Task: estimate the r2SCAN result for LaZrNi2Ge2 (11-20) in P-3m1, no. 164 (thickness t = 8.3 Å).
Answer: surface energy per unit area 1.6 J/m²

Q: What does MS1 give for CrP2 (100) in C2/m, no. 12 (thickness t = 7.1 Å)?
A: The near-Fermi-level density of states (DOS, window half-width ≈ 0.2 eV) is 0.339 states/eV per atom.

Q: What does PBEsol give for a neutral P-on-Ga antisite defect (PGa) in GaAlPSb in P-4m2, no. 115 (cell size N_atoms = 32) (remark: doubtful)?
A: The M_tot per cell is 0.215 μB and the maximum local spin moment is 0.029 μB.

Q: What does HSE06 give for Na2Pb2S3 in C2/m?
A: The mean interatomic distance between sodium and its 4 nearest neighbouring atoms is 2.768 Å.

Task: estimate the PBEsol result for C54 TiGe2 (010) in Fddd, no. 70 (thickness t = 6.4 Å).
Answer: electron work function 4.6 eV

Task: estimate the r2SCAN result for NbCo2Al3 (110) in P4/mmm, no. 123 (thickness t = 4.0 Å).
Answer: average nearest-neighbor distance ⟨d_NN⟩ 2.463 Å, z_max − z_min of the slab's atomic positions 2.051 Å and closest atom–atom distance 2.406 Å

Q: What does HISS give for a neutral Cu vacancy in Sc3Cu2Ga9 in Immm (42-atom cell)?
A: The near-Fermi-level density of states (DOS, window half-width ≈ 0.4 eV) is 0.276 states/eV per atom.

Q: What does HSE06 give for In4Al7GeP12 in P1, no. 1 (closely spaced dopants) (remark: doubtful: the reference from which the result counts may be unsound)?
A: The energy change ΔE on forming the pair from isolated defects is -0.385 eV.

Task: estimate the HSE06 result for an Au dopant on a Ru site (AuRu) in MoRu2Ni in P4/mmm, no. 123 (substitution level 1/16).
Answer: near-Fermi-level density of states (DOS, window half-width ≈ 0.4 eV) 0.515 states/eV per atom

Q: What does PET-MAD-S 1.6 (machine-learned potential) give for the neutral Pt vacancy (VPt) (site 1 of 5) in ScPt12Sn3 in P4/mmm, no. 123 (32-atom supercell, referenced to the pure elements)?
A: The formation energy E_f is 2.1 eV.

Task: estimate the PBEsol result for an As dopant on a Sn site (AsSn) in cubic antiperovskite Sr3SnO (substitution level 1/7).
Answer: energy of substitution 0.0 eV

Q: What does HSE06 give for PdSnS (001) in P213, no. 198 (thickness t = 9.2 Å)?
A: The calculated lowest direct bandgap is 0.729 eV.